WMoTe4, ultrathin sheet, biaxial in-plane strain ε = -0.75% | DFT-PBE | theoretical smallest direct gap 1.213 eV
ZnPb5S5Se (#3) | DFT-PBEsol | mean distance d_avg of the 4 nearest atoms from the Pb site 2.893 Å
TiTa2Nb2N5 (R-3m) | PET-OMat-S (machine-learned potential) | heat of formation -1.10 eV/atom
Zn3SSe2 (#156), under uniaxial strain of -0.5% in the [1-100] direction | PBE+D3(BJ) | effective mass of electrons 0.13 m_e
MgCoTi4O8 (F-43m) | MACE-MPA-0 (machine-learned potential) | lowest q = 0 optical phonon frequency ν_opt (minus sign if imaginary) 123.5 cm⁻¹
Zn3S2Se (#119), ε_biax = -1.5% in the (001) plane, all other strains zero | DFT-PBEsol | directionally averaged hole effective mass (harmonic mean) 0.318 m_e | E_strained − E_unstrained 5.713 meV atom⁻¹ | average in-plane stress (tensile positive) -2.602 GPa
Al4Te2SeS (#8) | PBE+D3(BJ) | heat of formation -0.51 eV/atom
NiCoPt2Si4 (#6) | DFT-PBE | mean density of states in a window of roughly ±0.2 eV centred on EF 0.284 states/eV per atom